Calculated properties

r2SCAN+SOC gives Hf₈Sn (110) (No. 139) (13.4 Å slab) a calculated E_g of 0.00 eV.